Q: What does PBEsol on rescaled r2SCAN geometries give for interstitial B in Ni2Al3 in P-3m1 (B takes a site of Ni and pushes that atom out, under 1 bar each of B2H6 and H2, if no compound forms) (remark: not checked against measurements; the lowest interstitial has a host atom off its site, which may take a high barrier to reach; in the undisturbed crystal it would dissolve less, bind to vacancies more strongly and perhaps move faster)?
A: The log10 of the solubility in B atoms per host atom (100 °C) is -13.8 and the log10 of the solubility in B atoms per host atom (400 °C) is -4.9.

Q: What does PBEsol on rescaled r2SCAN geometries give for B in an interstitial position (Bᵢ) in V₂AlC in P6₃/mmc, no. 194 (in 1 bar B₂H₆ + 1 bar H₂, provided no compound precipitates) (remark: not checked against measurements)?
A: The log10 of the solubility in B atoms per host atom (100 °C) is -17.2, the log10 of the solubility in B atoms per host atom (400 °C) is -7.2 and the log10 of the solubility in B atoms per host atom (800 °C) is -2.5.

Task: estimate the r2SCAN+rVV10 on rescaled r2SCAN geometries result for B in an interstitial position (Bᵢ) in Hf in P6₃/mmc, no. 194 (in 1 bar B₂H₆ + 1 bar H₂, provided no compound precipitates) (remark: the same calculation in r2SCAN missed its lab check on heats of solution; beyond the dilute limit, so only a formal value).
Answer: log10 of the solubility in B atoms per host atom (100 °C) 15.8, log10 of the solubility in B atoms per host atom (400 °C) 11.1 and log10 of the solubility in B atoms per host atom (800 °C) 9.0